First-principles data

PBE gives V_Rb[0] in ordered Rb0.5K0.5H (R-3m, #166) (supercell size: 28 atoms, reference: pure elements) a formation energy of 2.71 eV.
r2SCAN+D3(BJ) predicts that the hafnium dioxide(100) surface (P4_2/nmc, #137) (d_slab = 8.9 Å) has an ionization potential of 5.31 eV.
optB86b-vdW gives the Mo2W(001) surface (Fmmm, #69) (d_slab = 6.7 Å) a computed band gap of 0.00 eV.
PBE gives the Pb3SeTe2(10-10) surface (P-3m1, #164) (d_slab = 15.8 Å) an electron affinity of 3.96 eV.
MACE-MPA-0 (machine-learned potential) predicts that AlGa2O6Sc (R3, #146) has a transverse speed of sound in a polycrystal of 4.112 km/s and an elastic Debye temperature of 632.2 K.
PBE predicts that the PbSSnTe(11-20) surface (R3m, #160) (d_slab = 4.4 Å) has a mean distance to the nearest neighbour of 2.760 Å, a distance between the film's outermost nuclei of 2.229 Å and a shortest distance between two atoms of 2.644 Å.
WC gives W_i[0] in CoSi4W (P4/mmm, #123) (24 atoms per supercell) a density of states within about 0.4 eV of the Fermi level of 0.374 states/eV per atom.
r2SCAN predicts that the (100) surface of RuPdGeSi (P21) (4.8 Å film) (remark: doubtful: the cells may differ in a second way, such as a distortion that only some of them made, so their differences needn't come from the stated change) has a surface energy of 1.25 J/m2.
MACE-MPA-0 (machine-learned potential) predicts that Sn_Ge in germanium-I (1 of 32 replaced) has a substitution energy of 0.24 eV.
r2SCAN predicts that N_O (site 3 of 5) in GeO7Sc2Si (Cm, #8) (doped with 14.3% nitrogen) (remark: doubtful) has a lattice constant a of 6.620 Å.
HSE06@PBE gives the ordered Ge0.5Si0.5O2(100) surface (P-42_1m, #113) (d_slab = 8.7 Å) a computed band gap of 4.74 eV.
PBEsol predicts that Ce_La in LaMnSi2 (Cmcm, #63) (-1% biaxial strain in the (010) plane, 1/8 doping) has a lattice constant a of 4.066 Å, a lattice constant b of 17.57 Å, a lattice constant c of 3.952 Å, a mean distance from the doped site to its 14 nearest neighbours of 3.133 Å and a change in volume per atom of -0.573 %.
r2SCAN gives Ni_Co in CoFe5 (Cmmm, #65) (doped with 25% nickel) a density of states within about 0.4 eV of the Fermi level of 0.627 states/eV per atom, a spin polarisation near the Fermi level of -56.26 %, a net spin moment of the cell of 59.32 μB and a largest spin moment on one atom of 2.853 μB.
PBE predicts that In_Cd in fluorite cadmium difluoride (1 of 8 replaced) has a lattice constant a of 5.495 Å, a mean distance from the doped site to its 8 nearest neighbours of 2.270 Å and a change in volume per atom of 0.831 %.
PBEsol predicts that the (11-20) surface of TiTaC2 (R-3m) (9.3 Å film) has a surface energy of 3.91 J/m2.
r2SCAN predicts that Cd3In (R-3m, #166) has a density of states within about 0.2 eV of the Fermi level of 0.362 states/eV per atom and a mean Fermi velocity of 10.47 10⁵ m/s.